Calculated properties

At the PBEsol level, Ba2Au2Sn [Immm, no. 71] (-3% biaxial strain parallel to (100)) shows a DOS within ~0.2 eV of EF of 0.367 states/eV per atom, a total energy per atom referenced to zero strain of 10.62 meV per atom and a mean biaxial stress (tension positive) of -2.062 GPa.

At the r2SCAN level, CaTiCu2Ge [I-4m2, no. 119] (with the lattice vectors of CaTiIr2Ge) shows a DOS within ~0.2 eV of EF of 0.552 states/eV per atom, an isotropically averaged Drude plasma energy of 1.803 eV, an intraband plasma energy for polarisation parallel to the basal plane of 2.041 eV, a c-axis unscreened plasma energy of 1.190 eV, a directionally averaged resistivity–mean free path product of 37.64 10⁻¹⁶ Ω m² and an ab-plane ρ × λ of 29.79 10⁻¹⁶ Ω m².